Calculated properties

Task: estimate the r2SCAN result for Ta2Mn3Co in R-3m.
Answer: TCW 563 K

Task: estimate the r2SCAN result for Rb2BiF6 in P21/c.
Answer: NN Bi–F separation 2.13 angstrom and NN Rb–F separation 2.83 angstrom

Task: estimate the HSE06 + spin-orbit coupling result for electrons in MgS in R3m.
Answer: max. power factor/τ (Seebeck magnitude ≥ 100 μV/K, T = 600 K) 4.8 ×10¹⁰ W/(m K² s) and max. power factor/τ (Seebeck magnitude ≥ 100 μV/K, T = 900 K) 10 ×10¹⁰ W/(m K² s)

Task: estimate the r2SCAN result for Ba5Au2In in I4/mcm.
Answer: Vzz at the Au nucleus 16.4 ×10²¹ V/m², asymmetry parameter η of the Au EFG tensor 0.67, magnitude of CQ(Au) 216 MHz and highest Au NQR frequency 116 MHz